First-principles data

[LAK with a full core hole on r2SCAN geometries] amorphous gallium-zinc oxide (2:1 Ga:Zn), O atom (neighbours Ga at 1.90 Å (which has 4 O), Ga at 1.91 Å (4 O), Ga at 1.92 Å (4 O)), defect-free, quenched sample 7, 1 eV broadening, energy scale calibrated to ZnO's measured peak (remark: not checked against measurements; a learned potential made the glass): peak cross-section of the O K-edge absorption (1st of 2 peaks) = 1.65 Mb, peak cross-section of the O K-edge absorption (2nd of 2 peaks) = 0.37 Mb
[LAK with a full core hole on r2SCAN geometries] amorphous indium-gallium oxide (1:5 In:Ga), O atom (neighbours Ga at 1.86 Å (which has 4 O), Ga at 1.92 Å (3 O), Ga at 1.98 Å (5 O); 2.4 Å from the defect) at an O vacancy (charge 0; the missing O was bonded to 1 In and 2 Ga; nearest metals In at 1.4 Å, Ga at 1.5 Å, Ga at 2.5 Å, In at 3.4 Å and Ga at 3.6 Å), 1 eV broadening, energy scale calibrated to ZnO's measured peak (remark: not checked against measurements; a learned potential made the glass): peak cross-section of the O K-edge absorption (1st of 3 peaks) = 1.14 Mb, peak cross-section of the O K-edge absorption (2nd of 3 peaks) = 1.02 Mb, peak cross-section of the O K-edge absorption (3rd of 3 peaks) = 0.60 Mb
[r2SCAN with half a core hole] amorphous InGaZnO4, O atom (neighbours Ga at 1.84 Å (which has 4 O), Zn at 2.02 Å (4 O), In at 2.11 Å (5 O); 3.22 Å from the defect) at an O vacancy (charge +2; the missing O was bonded to 4 Zn; nearest metals Zn at 2.3 Å, Zn at 2.4 Å, Zn at 2.4 Å, Zn at 3.3 Å and Zn at 3.4 Å), 1 eV broadening, energy scale calibrated to ZnO's measured peak (remark: not checked against measurements; a learned potential made the glass): peak cross-section of the O K-edge absorption (1st of 3 peaks) = 1.61 Mb, peak cross-section of the O K-edge absorption (2nd of 3 peaks) = 0.61 Mb, peak cross-section of the O K-edge absorption (3rd of 3 peaks) = 0.66 Mb